{"formula": "Ba₃GaN₃", "sg": "No. 14", "case": "temperature: 900, bands: hse06, carriers: electrons, doping: 19", "xc": "perturbation theory (r2SCAN)", "high-frequency dielectric constant used as input to AMSET": 7.2}
{"formula": "Cu₂HgSiTe₄", "sg": "No. 121", "case": "temperature: 600, bands: hse06, carriers: holes, doping: 19", "xc": "perturbation theory (r2SCAN)", "high-frequency dielectric constant used as input to AMSET": 13.6}
{"formula": "Ba₂HfTe₄", "sg": "No. 55", "case": "temperature: 900, bands: hse06, carriers: electrons, doping: 19", "xc": "perturbation theory (r2SCAN)", "high-frequency dielectric constant used as input to AMSET": 7.8}
{"formula": "Sr4Sb2Te", "sg": "I-42d", "case": "temperature: 300, bands: hse06, carriers: electrons, doping: 19", "xc": "perturbation theory (r2SCAN)", "high-frequency dielectric constant used as input to AMSET": 7.9}
{"formula": "MgZn₂Sb₃", "sg": "No. 14", "case": "temperature: 600, bands: hse06, carriers: holes, doping: 19", "xc": "perturbation theory (r2SCAN)", "high-frequency dielectric constant used as input to AMSET": 18.7}
{"formula": "MgSb₂", "sg": "No. 98", "case": "temperature: 600, bands: hse06, carriers: electrons, doping: 19", "xc": "perturbation theory (r2SCAN)", "high-frequency dielectric constant used as input to AMSET": 13.8}
{"formula": "Sc₃InTe₆", "sg": "No. 146", "case": "temperature: 900, bands: hse06, carriers: holes, doping: 19", "xc": "perturbation theory (r2SCAN)", "high-frequency dielectric constant used as input to AMSET": 13.3}
{"formula": "Rh₇As₅Se₁₁", "sg": "No. 146", "case": "temperature: 600, bands: hse06, carriers: electrons, doping: 19", "xc": "perturbation theory (r2SCAN)", "high-frequency dielectric constant used as input to AMSET": 18.7}
{"formula": "CsAu₃S₂", "sg": "No. 164", "case": "temperature: 900, bands: hse06, carriers: holes, doping: 19", "xc": "perturbation theory (r2SCAN)", "high-frequency dielectric constant used as input to AMSET": 5.0}
{"formula": "Te4S", "sg": "P3221", "case": "temperature: 300, bands: hse06, carriers: holes, doping: 19", "xc": "perturbation theory (r2SCAN)", "high-frequency dielectric constant used as input to AMSET": 19.2}
{"formula": "Te₅S", "sg": "No. 5", "case": "temperature: 300, bands: hse06, carriers: electrons, doping: 19", "xc": "perturbation theory (r2SCAN)", "high-frequency dielectric constant used as input to AMSET": 21.2}
{"formula": "ordered CdAs₀.₅P₀.₅", "sg": "No. 14", "case": "temperature: 900, bands: hse06, carriers: electrons, doping: 19", "xc": "perturbation theory (r2SCAN)", "high-frequency dielectric constant used as input to AMSET": 15.4}
{"formula": "HgAsP", "sg": "No. 92", "case": "temperature: 600, bands: hse06, carriers: holes, doping: 19", "xc": "perturbation theory (r2SCAN)", "high-frequency dielectric constant used as input to AMSET": 13.6}
{"formula": "MgCd₂Sb₆", "sg": "No. 22", "case": "temperature: 600, bands: hse06, carriers: electrons, doping: 19", "xc": "perturbation theory (r2SCAN)", "high-frequency dielectric constant used as input to AMSET": 16.1}
{"formula": "RhGeTe", "sg": "Pbca", "xc": "perturbation theory (r2SCAN)", "high-frequency dielectric constant used as input to AMSET": 22.7}
{"formula": "TaRe₅Te₈", "sg": "No. 1", "case": "temperature: 600, bands: hse06, carriers: holes, doping: 19", "xc": "perturbation theory (r2SCAN)", "high-frequency dielectric constant used as input to AMSET": 15.8}